First-principles data

We ran r2SCAN on ThPb3 (Pm-3m) and found that its average phonon frequency of the Th atoms is 57 cm^-1 and its average phonon frequency of the Pb atoms is 68 cm^-1.